Simulation summary

Formula  Symmetry  Case  Theory  E_vac − EF [eV]
HfZr2S6  -  Bi_Hf in a sheet, 1 of 4 replaced  LDA  6.83
ScPtPdZn(100) surface  I-4m2, tetragonal  8.2 Å slab  r2SCAN  4.07
ThCr2Si2-type SrRh2As2(100) surface  -  4.0 Å slab  PBEsol  4.54
Nb2Au  -  thin (100)-oriented layer, ca. 8 Å thick, outermost niobium exchanged for zirconium  AM05  2.83